Relaxed structures from a DFT study of Sc(Me-amd)3 adsorbed on Sc/Si-terminated ScSi(010) (axes c < a < b)

They can include metastable forms and reference structures, such as a clean host or a free molecule. Learned potentials proposed many of the starting structures, and made any amorphous part.

A slab (C12H27N6Sc45Si44), relaxed in rev-vdW-DF2 with the first 44 atoms held:
134
Lattice="13.552 0 0 -4.034 11.804 0 0 0 27.5" pbc="T T F"
Sc 0.741 0.536 6
Sc 8.998 1.61 6
Sc 3.703 2.683 6
Sc 11.96 3.756 6
Sc 6.666 4.829 6
Sc 1.371 5.902 6
Sc 9.628 6.975 6
Sc 4.334 8.048 6
Sc -0.961 9.121 6
Sc 7.296 10.194 6
Sc 2.001 11.267 6
Si 3.388 0 6.562
Si 11.645 1.073 6.562
Si 6.35 2.146 6.562
Si 1.056 3.219 6.562
Si 9.313 4.292 6.562
Si 4.018 5.365 6.562
Si -1.276 6.439 6.562
Si 6.981 7.512 6.562
Si 1.686 8.585 6.562
Si 9.943 9.658 6.562
Si 4.649 10.731 6.562
Si 10.164 0 8.182
Si 4.869 1.073 8.182
Si -0.425 2.146 8.182
Si 7.832 3.219 8.182
Si 2.537 4.292 8.182
Si 10.794 5.365 8.182
Si 5.5 6.439 8.182
Si 0.205 7.512 8.182
Si 8.462 8.585 8.182
Si 3.167 9.658 8.182
Si -2.127 10.731 8.182
Sc 7.517 0.536 8.744
Sc 2.222 1.61 8.744
Sc 10.479 2.683 8.744
Sc 5.184 3.756 8.744
Sc -0.11 4.829 8.744
Sc 8.147 5.902 8.744
Sc 2.852 6.975 8.744
Sc -2.442 8.048 8.744
Sc 5.815 9.121 8.744
Sc 0.52 10.194 8.744
Sc 8.777 11.267 8.744
Sc 10.166 -0.001 10.946
Sc 4.862 1.073 10.932
Sc -0.428 2.14 10.936
Sc 7.831 3.218 10.928
Sc 2.533 4.293 10.94
Sc 10.789 5.365 10.935
Sc 5.502 6.442 10.947
Sc 0.205 7.509 10.942
Sc 8.465 8.588 10.949
Sc 3.168 9.658 10.948
Sc -2.13 10.735 10.941
Si 7.511 0.53 11.496
Si 2.219 1.613 11.494
Si 10.475 2.68 11.488
Si 5.181 3.757 11.491
Si -0.109 4.83 11.486
Si 8.142 5.903 11.498
Si 2.853 6.975 11.5
Si -2.44 8.048 11.495
Si 5.827 9.13 11.504
Si 0.515 10.193 11.494
Si 8.765 11.259 11.505
Si 8.99 1.611 13.148
Si 6.678 4.799 13.124
Si 4.352 8.062 13.099
Si 1.971 11.288 13.125
Si 0.734 0.536 13.167
Si 3.702 2.695 13.166
Si 11.959 3.754 13.159
Si 1.368 5.899 13.151
Si 9.63 6.966 13.156
Si -0.952 9.123 13.169
Si 7.288 10.189 13.203
Sc 3.381 0.014 13.567
Sc 11.644 1.077 13.564
Sc 6.346 2.146 13.555
Sc 1.049 3.216 13.559
Sc 9.313 4.279 13.559
Sc -1.282 6.433 13.559
Sc 9.95 9.659 13.564
Sc 4.033 5.403 13.662
Sc 6.959 7.473 13.681
Sc 1.726 8.585 13.659
Sc 4.599 10.723 13.679
N 6.41 6.785 15.839
N 3.761 10.42 15.834
H 9.263 0.122 15.924
N 4.324 5.857 15.888
H 8.286 7.734 15.939
Sc 4.556 8.217 15.905
N 2.238 8.718 15.885
H 2.347 5.209 16.086
H 1.012 7.038 16.079
H 7.536 10.38 16.141
H 7.637 0.685 16.343
C 5.583 5.875 16.379
H 8.334 6.014 16.359
C 2.639 9.913 16.372
C 4.299 11.636 16.443
H 3.536 3.962 16.516
C 7.729 6.933 16.455
H 0.191 8.554 16.504
C 3.317 5.043 16.581
C 1.151 8.012 16.573
H 6.956 4.464 17.204
N 6.083 9.335 17.196
C 7.248 10.189 17.187
H 1.682 11.648 17.164
C 6.039 4.996 17.506
H 7.665 7.217 17.52
C 1.935 10.625 17.49
H 4.553 11.496 17.508
H 3.211 5.322 17.643
H 1.379 7.825 17.636
H 8.124 9.735 17.692
H 7.071 11.174 17.664
H 5.285 4.256 17.788
H 1.014 10.12 17.791
N 4.441 8.146 18.154
C 5.513 8.941 18.324
H 6.288 5.601 18.394
H 2.593 10.715 18.37
H 2.896 7.018 18.991
C 3.73 7.656 19.312
C 5.995 9.335 19.701
H 6.873 9.987 19.66
H 3.294 8.465 19.933
H 4.362 7.042 19.986
H 6.251 8.44 20.29
H 5.197 9.856 20.253

A slab (C12H27N6Sc45Si44), relaxed in rev-vdW-DF2 with the first 44 atoms held:
134
Lattice="13.552 0 0 -4.034 11.804 0 0 0 27.5" pbc="T T F"
Sc 0.741 0.536 6
Sc 8.998 1.61 6
Sc 3.703 2.683 6
Sc 11.96 3.756 6
Sc 6.666 4.829 6
Sc 1.371 5.902 6
Sc 9.628 6.975 6
Sc 4.334 8.048 6
Sc -0.961 9.121 6
Sc 7.296 10.194 6
Sc 2.001 11.267 6
Si 3.388 0 6.562
Si 11.645 1.073 6.562
Si 6.35 2.146 6.562
Si 1.056 3.219 6.562
Si 9.313 4.292 6.562
Si 4.018 5.365 6.562
Si -1.276 6.439 6.562
Si 6.981 7.512 6.562
Si 1.686 8.585 6.562
Si 9.943 9.658 6.562
Si 4.649 10.731 6.562
Si 10.164 0 8.182
Si 4.869 1.073 8.182
Si -0.425 2.146 8.182
Si 7.832 3.219 8.182
Si 2.537 4.292 8.182
Si 10.794 5.365 8.182
Si 5.5 6.439 8.182
Si 0.205 7.512 8.182
Si 8.462 8.585 8.182
Si 3.167 9.658 8.182
Si -2.127 10.731 8.182
Sc 7.517 0.536 8.744
Sc 2.222 1.61 8.744
Sc 10.479 2.683 8.744
Sc 5.184 3.756 8.744
Sc -0.11 4.829 8.744
Sc 8.147 5.902 8.744
Sc 2.852 6.975 8.744
Sc -2.442 8.048 8.744
Sc 5.815 9.121 8.744
Sc 0.52 10.194 8.744
Sc 8.777 11.267 8.744
Sc 10.174 0.003 10.943
Sc 4.875 1.074 10.93
Sc -0.426 2.142 10.935
Sc 7.835 3.212 10.941
Sc 2.537 4.299 10.94
Sc 10.788 5.355 10.938
Sc 0.2 7.502 10.943
Sc 8.459 8.582 10.929
Sc -2.116 10.734 10.926
Sc 5.494 6.452 10.956
Sc 3.168 9.659 10.962
Si 7.528 0.523 11.516
Si 2.23 1.617 11.49
Si 10.48 2.676 11.497
Si 5.184 3.765 11.506
Si -0.107 4.825 11.483
Si 8.143 5.898 11.495
Si 2.836 6.988 11.526
Si -2.446 8.044 11.475
Si 5.809 9.138 11.507
Si 0.532 10.186 11.482
Si 8.78 11.26 11.474
Si 6.683 4.812 13.14
Si 1.365 5.872 13.136
Si 4.308 8.104 13.127
Si -0.962 9.145 13.091
Si 7.317 10.19 13.119
Si 1.984 11.245 13.116
Si 0.745 0.532 13.153
Si 9.004 1.599 13.186
Si 3.71 2.697 13.166
Si 11.963 3.752 13.165
Si 9.636 6.968 13.152
Sc 9.954 9.662 13.532
Sc 3.391 0.012 13.554
Sc 11.663 1.069 13.564
Sc 6.348 2.135 13.557
Sc 1.054 3.206 13.557
Sc 9.318 4.284 13.57
Sc -1.276 6.434 13.572
Sc 4.046 5.43 13.696
Sc 6.981 7.489 13.655
Sc 1.625 8.508 13.838
Sc 4.646 10.743 13.806
H -0.969 7.856 15.305
H 2.718 4.9 15.845
N 4.589 5.844 15.825
H -0.389 6.174 15.811
Sc 4.525 8.324 15.768
N 6.483 7.144 15.91
H 8.35 8.106 15.904
N 3.508 10.45 15.908
C -0.366 7.272 16.039
N 0.994 7.792 16.028
H 7.81 10.184 15.998
H 1.417 10.315 16.04
N 5.725 10.281 16.045
H 11.231 0.004 16.317
H 6.069 0.153 16.256
C 4.635 10.972 16.431
C 3.621 4.965 16.485
C 5.714 6.172 16.481
C 7.019 10.731 16.523
C 2.243 10.892 16.475
H 4.009 3.942 16.622
C 7.755 7.454 16.567
H 8.365 6.551 16.736
H -0.907 7.403 16.989
H 9.577 0.944 17.247
C 1.668 7.67 17.179
N 2.965 7.978 17.229
H 7.802 0.929 17.333
C 8.7 0.306 17.411
H 6.904 4.705 17.462
H 3.276 5.364 17.456
H 7.628 7.99 17.526
H 7.135 10.583 17.614
H 2.22 10.743 17.571
C 6.153 5.474 17.735
H 5.324 4.963 18.235
H 0.499 6.188 18.244
H 4.682 8.492 18.317
H 6.632 6.156 18.449
C 0.975 7.162 18.432
H 4.726 11.719 18.444
C 3.656 8.105 18.498
H 0.182 7.851 18.761
H 3.789 7.151 19.045
H 3.184 8.83 19.189
H 1.674 7.036 19.265

A slab (C12H27N6Sc45Si44), relaxed in rev-vdW-DF2 with the first 44 atoms held:
134
Lattice="13.552 0 0 -4.034 11.804 0 0 0 27.5" pbc="T T F"
Sc 0.741 0.536 6
Sc 8.998 1.61 6
Sc 3.703 2.683 6
Sc 11.96 3.756 6
Sc 6.666 4.829 6
Sc 1.371 5.902 6
Sc 9.628 6.975 6
Sc 4.334 8.048 6
Sc -0.961 9.121 6
Sc 7.296 10.194 6
Sc 2.001 11.267 6
Si 3.388 0 6.562
Si 11.645 1.073 6.562
Si 6.35 2.146 6.562
Si 1.056 3.219 6.562
Si 9.313 4.292 6.562
Si 4.018 5.365 6.562
Si -1.276 6.439 6.562
Si 6.981 7.512 6.562
Si 1.686 8.585 6.562
Si 9.943 9.658 6.562
Si 4.649 10.731 6.562
Si 10.164 0 8.182
Si 4.869 1.073 8.182
Si -0.425 2.146 8.182
Si 7.832 3.219 8.182
Si 2.537 4.292 8.182
Si 10.794 5.365 8.182
Si 5.5 6.439 8.182
Si 0.205 7.512 8.182
Si 8.462 8.585 8.182
Si 3.167 9.658 8.182
Si -2.127 10.731 8.182
Sc 7.517 0.536 8.744
Sc 2.222 1.61 8.744
Sc 10.479 2.683 8.744
Sc 5.184 3.756 8.744
Sc -0.11 4.829 8.744
Sc 8.147 5.902 8.744
Sc 2.852 6.975 8.744
Sc -2.442 8.048 8.744
Sc 5.815 9.121 8.744
Sc 0.52 10.194 8.744
Sc 8.777 11.267 8.744
Sc 4.869 1.071 10.927
Sc -0.429 2.146 10.94
Sc 7.827 3.218 10.935
Sc 2.54 4.295 10.947
Sc 10.795 5.363 10.942
Sc 5.503 6.441 10.949
Sc 0.206 7.511 10.948
Sc 8.46 8.588 10.941
Sc 3.171 9.656 10.946
Sc -2.134 10.73 10.932
Sc 6.128 11.798 10.936
Si 7.513 0.533 11.488
Si 2.219 1.609 11.491
Si 10.481 2.683 11.486
Si 5.18 3.756 11.498
Si -0.109 4.829 11.5
Si 8.15 5.901 11.495
Si 2.865 6.983 11.504
Si -2.446 8.046 11.495
Si 5.804 9.112 11.504
Si 0.515 10.187 11.496
Si 8.775 11.27 11.494
Si 3.716 2.652 13.123
Si 1.391 5.915 13.099
Si -0.99 9.14 13.127
Si 1.995 11.268 13.148
Si 0.74 0.548 13.165
Si 8.997 1.607 13.159
Si 11.958 3.753 13.151
Si 6.669 4.819 13.156
Si 9.638 6.976 13.17
Si 4.326 8.042 13.202
Si 7.29 10.194 13.167
Sc 11.639 1.07 13.559
Sc 6.351 2.133 13.558
Sc 9.309 4.286 13.56
Sc 6.988 7.512 13.565
Sc 9.937 9.671 13.567
Sc 4.648 10.734 13.564
Sc -0.65 11.803 13.556
Sc 1.071 3.256 13.661
Sc 3.998 5.325 13.68
Sc -1.235 6.438 13.661
Sc 1.638 8.576 13.679
N 3.448 4.63 15.838
N 0.806 8.273 15.836
N 1.358 3.708 15.888
H 5.328 5.571 15.937
Sc 1.599 6.069 15.902
N -0.718 6.573 15.888
H 2.28 9.772 15.929
H -0.619 3.063 16.083
H 11.606 4.894 16.082
H 4.598 8.244 16.143
H 0.657 10.342 16.347
C 2.618 3.722 16.377
H 5.368 3.85 16.355
C -0.315 7.767 16.377
C 1.348 9.486 16.446
H 0.569 1.812 16.509
C 4.767 4.772 16.453
H 10.786 6.412 16.509
C 0.35 2.894 16.578
C -1.806 5.868 16.577
H 3.986 2.305 17.2
N 3.136 7.184 17.176
C 4.303 8.032 17.183
H -1.254 9.504 17.186
C 3.072 2.841 17.504
H 4.706 5.055 17.518
C -1.012 8.475 17.501
H 1.6 9.345 17.512
H 0.244 3.168 17.641
H -1.578 5.681 17.64
H 5.175 7.567 17.688
H 4.129 9.007 17.685
H 2.316 2.103 17.786
H -1.94 7.977 17.795
N 1.505 5.999 18.156
C 2.583 6.787 18.312
H 3.324 3.445 18.391
H -0.355 8.547 18.382
H -0.044 4.865 18.971
C 0.795 5.489 19.308
C 3.141 7.199 19.655
H 3.184 8.297 19.727
H 4.177 6.841 19.762
H 0.362 6.286 19.945
H 1.422 4.852 19.963
H 2.552 6.817 20.495

A slab (C12H27N6Sc45Si44), relaxed in rev-vdW-DF2 with the first 44 atoms held:
134
Lattice="13.552 0 0 -4.034 11.804 0 0 0 27.5" pbc="T T F"
Sc 0.741 0.536 6
Sc 8.998 1.61 6
Sc 3.703 2.683 6
Sc 11.96 3.756 6
Sc 6.666 4.829 6
Sc 1.371 5.902 6
Sc 9.628 6.975 6
Sc 4.334 8.048 6
Sc -0.961 9.121 6
Sc 7.296 10.194 6
Sc 2.001 11.267 6
Si 3.388 0 6.562
Si 11.645 1.073 6.562
Si 6.35 2.146 6.562
Si 1.056 3.219 6.562
Si 9.313 4.292 6.562
Si 4.018 5.365 6.562
Si -1.276 6.439 6.562
Si 6.981 7.512 6.562
Si 1.686 8.585 6.562
Si 9.943 9.658 6.562
Si 4.649 10.731 6.562
Si 10.164 0 8.182
Si 4.869 1.073 8.182
Si -0.425 2.146 8.182
Si 7.832 3.219 8.182
Si 2.537 4.292 8.182
Si 10.794 5.365 8.182
Si 5.5 6.439 8.182
Si 0.205 7.512 8.182
Si 8.462 8.585 8.182
Si 3.167 9.658 8.182
Si -2.127 10.731 8.182
Sc 7.517 0.536 8.744
Sc 2.222 1.61 8.744
Sc 10.479 2.683 8.744
Sc 5.184 3.756 8.744
Sc -0.11 4.829 8.744
Sc 8.147 5.902 8.744
Sc 2.852 6.975 8.744
Sc -2.442 8.048 8.744
Sc 5.815 9.121 8.744
Sc 0.52 10.194 8.744
Sc 8.777 11.267 8.744
Sc 10.167 0.002 10.929
Sc 4.866 1.071 10.926
Sc -0.431 2.151 10.934
Sc 7.827 3.229 10.926
Sc 2.521 4.289 10.942
Sc 10.777 5.372 10.943
Sc 0.207 7.51 10.942
Sc 8.473 8.594 10.945
Sc -2.117 10.726 10.941
Sc 5.498 6.44 10.961
Sc 3.179 9.647 10.955
Si 7.515 0.536 11.49
Si 2.217 1.605 11.478
Si 10.473 2.69 11.485
Si 5.176 3.767 11.481
Si -0.119 4.838 11.481
Si 8.133 5.921 11.517
Si 2.857 6.955 11.525
Si -2.439 8.052 11.502
Si 5.831 9.112 11.508
Si 0.532 10.187 11.508
Si 8.778 11.27 11.478
Si 8.992 1.616 13.143
Si 3.718 2.674 13.089
Si 6.636 4.822 13.115
Si 1.338 5.906 13.135
Si 4.377 8.006 13.126
Si 7.304 10.217 13.121
Si 1.996 11.285 13.136
Si 0.741 0.543 13.162
Si 11.952 3.762 13.162
Si 9.617 6.983 13.191
Si -0.944 9.125 13.175
Sc 11.648 1.083 13.542
Sc 6.347 2.151 13.549
Sc 3.393 0.014 13.561
Sc 1.047 3.221 13.571
Sc 9.298 4.284 13.554
Sc -1.29 6.439 13.563
Sc 9.957 9.675 13.567
Sc 1.756 8.587 13.692
Sc 4.63 10.739 13.652
Sc 3.923 5.331 13.838
Sc 6.989 7.508 13.806
H 2.499 3.07 15.302
H 1.079 4.139 15.815
Sc 4.646 8.146 15.766
N 2.314 8.973 15.828
H 9.659 0.047 15.9
N 6.355 6.519 15.903
H 0.845 7.481 15.856
N 4.132 10.374 15.912
C 2.132 3.822 16.038
H 5.578 4.572 16.036
N 3.047 4.955 16.027
N 6.877 8.679 16.049
H 7.43 10.693 16.006
H 7.33 4.652 16.258
H 8.783 9.606 16.326
C 7.196 7.428 16.433
C 6.381 5.179 16.473
C 1.174 8.33 16.487
C 7.704 9.771 16.53
C 2.962 9.956 16.472
H 0.317 9.014 16.603
C 4.816 11.495 16.561
H 8.18 0.553 16.717
H 2.093 3.264 16.988
C 3.135 5.636 17.176
N 3.833 6.772 17.227
H 8.608 6.061 17.329
H 9.157 7.75 17.267
C 8.284 7.104 17.417
H 1.931 11.559 17.416
H 1.438 7.897 17.468
H 5.28 11.217 17.526
H 6.228 5.205 17.568
H 7.595 9.925 17.622
C 2.42 10.609 17.71
H 1.36 4.982 18.232
H 1.666 9.991 18.208
H 4.847 8.25 18.315
C 2.43 5.14 18.427
H 7.921 7.266 18.449
H 3.209 10.859 18.432
C 4.159 7.396 18.495
H 2.842 4.176 18.765
H 3.288 7.821 19.034
H 4.696 6.725 19.193
H 2.518 5.849 19.256
